First-principles data

Calculations on AgVMoS₄ [Cmcm, orthorhombic] with r2SCAN+rVV10 yield a density of 4.96 g/cm³, an energy above competing phases of 48 meV/atom and a cohesive energy of 4.62 eV/atom. Calculations on Ca3PbS4 [I4132] with r2SCAN+rVV10 yield a density of 3.97 g/cm³, an energy above competing phases of 18 meV/atom and a cohesive energy of 4.76 eV/atom. With r2SCAN meta-GGA, we obtain for Cd₂Cr₃IrSe₈ [P4₃32, cubic] a density of 6.38 g/cm³, an energy above competing phases of 16 meV/atom and a cohesive energy of 3.59 eV/atom. Calculations on In₂BP₃O₁₂ [P6₃/m, hexagonal] with r2SCAN meta-GGA yield a density of 3.84 g/cm³, an energy above competing phases of 11 meV/atom and a cohesive energy of 5.39 eV/atom. Experiment gives In2BP3O12 (hexagonal) a density of 3.901 g/cm³ (calculated from X-ray cell). Calculations on Zr₅CTe₃ [Pmm2, orthorhombic] with r2SCAN meta-GGA yield a density of 7.20 g/cm³, an energy above competing phases of 134 meV/atom, a cohesive energy of 5.59 eV/atom and a states at Fermi level of 0.50 per eV per atom. Calculations on Ca₃MgSnTe₅ [R-3m, rhombohedral] with r2SCAN meta-GGA yield a density of 4.78 g/cm³, an energy above competing phases of 38 meV/atom and a cohesive energy of 3.64 eV/atom. With r2SCAN+rVV10, we obtain for PmCd2F7 [P-1] a density of 6.56 g/cm³ and an energy above competing phases of 13 meV/atom. Calculations on Ba₂Si₃O₈ (dibarium trisilicate) [P2₁/c, monoclinic] with r2SCAN meta-GGA yield a density of 3.95 g/cm³, an energy above competing phases of 0 meV/atom and a cohesive energy of 6.34 eV/atom. In experiments on it, the density is 3.93 g/cm³. Calculations on Ca₂₄Mg₇PtO₃₂ [Fmmm, orthorhombic] with r2SCAN meta-GGA yield a density of 3.73 g/cm³, an energy above competing phases of 103 meV/atom and a cohesive energy of 5.46 eV/atom. Calculations on NiIr₃Zn₄ [Im-3m, cubic] with r2SCAN meta-GGA yield a density of 14.15 g/cm³, an energy above competing phases of 34 meV/atom, a cohesive energy of 4.20 eV/atom and a states at Fermi level of 0.47 per eV per atom. With r2SCAN+rVV10, we obtain for Cs2BiS2 [Pc] a density of 4.66 g/cm³, an energy above competing phases of 76 meV/atom and a cohesive energy of 3.06 eV/atom. With r2SCAN+D4, we obtain for BiScO₂(OH)₂ [Cm, monoclinic] a density of 5.46 g/cm³ and an energy above competing phases of 111 meV/atom. With r2SCAN+U+rVV10, we obtain for Sr₄CuO₂(O₂)₃ [Cc, monoclinic] a density of 4.93 g/cm³ and an energy above competing phases of 37 meV/atom. With r2SCAN meta-GGA, we obtain for BaNdAlO₄ [P2₁2₁2₁, orthorhombic] a density of 6.12 g/cm³ and an energy above competing phases of -4 meV/atom. Calculations on KNb₂AsS₂ [P-6m2, hexagonal] with r2SCAN+rVV10 yield a density of 5.29 g/cm³, an energy above competing phases of 14 meV/atom, a cohesive energy of 5.16 eV/atom and a states at Fermi level of 0.21 per eV per atom. With r2SCAN+rVV10, we obtain for NaAgSiS₃ [Cc, monoclinic] a density of 3.17 g/cm³ and a cohesive energy of 3.85 eV/atom.